monoclinic HfO2 (P21/c), Si on Hf's site next to a vacancy of O, charge -1, spin 1/2, on the O site with 3 Hf at a mean 2.08 Å, about C1 symmetry, nucleus: Hf with 6 O at 2.02 to 2.27 Å and 1 Si at 2.75 Å, 2.75 Å from the atom with the most spin; DFT-HSE06 (remark: the isotropic part lacks core polarization); smallest-magnitude principal value of the ¹⁷⁷Hf hyperfine tensor 32.0 MHz; hafnium-177 hyperfine interaction tensor eigenvalue with the middle absolute value 37.9 MHz; principal component of A(¹⁷⁷Hf) with the largest absolute value 59.5 MHz